We ran r²SCAN+rVV10 on N2SiZn (space group P-6m2, no. 187) (at 1.5 GPa) and found that its density of states within about 0.2 eV of the Fermi level is 0.374 states/eV per atom and its mean Fermi velocity is 3.711 10⁵ m/s.

When O6RuSr2Ti (space group P4/mmm, no. 123) (uniaxial strain ∥ [100]: +3%, transverse dimensions constant) is calculated with GGA-PBEsol, the density of states within about 0.2 eV of the Fermi level is 0.371 states/eV per atom.

We ran RPBE on ScZnTlC2 (space group P-4m2) (remark: doubtful) and found that its density of states within about 0.2 eV of the Fermi level is 0.266 states/eV per atom.

When ordered Hf0.5Zr0.5 (space group P-3m1, no. 164) is calculated with optB86b-vdW, the density of states within about 0.2 eV of the Fermi level is 0.912 states/eV per atom and the mean Fermi velocity is 3.262 10⁵ m/s.

When Al2MnAg (space group P4/mmm) is calculated with r²SCAN, the density of states within about 0.2 eV of the Fermi level is 0.363 states/eV per atom, the mean Fermi velocity is 5.858 10⁵ m/s, the spin polarisation near the Fermi level is -0.55 % and the largest spin moment on one atom is 2.899 μB.

When S4VW (space group P-6m2, no. 187) (uniaxial strain ∥ [1-100]: +1%, transverse dimensions constant) is calculated with GGA-PBE, the density of states within about 0.2 eV of the Fermi level is 0.273 states/eV per atom, the spin polarisation near the Fermi level is -44.76 % and the largest spin moment on one atom is 0.819 μB.

When a 2D sheet of As2Br2TaV is calculated with GGA-PBE, the density of states within about 0.2 eV of the Fermi level is 0.614 states/eV per atom, the spin polarisation near the Fermi level is -30.41 % and the largest spin moment on one atom is 1.161 μB.

When AsCuNa (space group P6_3/mmc, no. 194) is calculated with LDA, the density of states within about 0.2 eV of the Fermi level is 0.614 states/eV per atom.

We ran PW91 on CoGe6NiRu (space group Imm2, no. 44) and found that its density of states within about 0.2 eV of the Fermi level is 0.435 states/eV per atom.

We ran GGA-PBEsol on Li2NbSe2 (space group P-4m2, no. 115) and found that its density of states within about 0.2 eV of the Fermi level is 0.734 states/eV per atom.

When Si2TaTi (space group Cmmm, no. 65) is calculated with GGA-PBE, the density of states within about 0.2 eV of the Fermi level is 0.504 states/eV per atom.

When Ba2CoHgO4 (space group P4/mmm, no. 123) is calculated with optB88-vdW, the density of states within about 0.2 eV of the Fermi level is 0.363 states/eV per atom, the spin polarisation near the Fermi level is -54.65 % and the largest spin moment on one atom is 1.527 μB.

When BiGePd2 (space group Cm, no. 8) is calculated with GGA-PBEsol, the density of states within about 0.2 eV of the Fermi level is 0.353 states/eV per atom.

When CdGa2PdSr (space group P4/nmm, no. 129) is calculated with rev-vdW-DF2 (remark: doubtful: the k-mesh, or the interpolation on it, may be too coarse), the density of states within about 0.2 eV of the Fermi level is 0.496 states/eV per atom.

We ran GGA-PBEsol on CsI3 (space group I4/mmm, no. 139) and found that its density of states within about 0.2 eV of the Fermi level is 1.101 states/eV per atom.

When Ti3Co3GeSi2 (space group P-62m) (-1.6% biaxial strain in the (0001) plane) is calculated with GGA-PBE, the density of states within about 0.2 eV of the Fermi level is 0.703 states/eV per atom, the energy relative to the unstrained cell is 6.693 meV/atom and the mean in-plane stress, positive in tension is -4.800 GPa.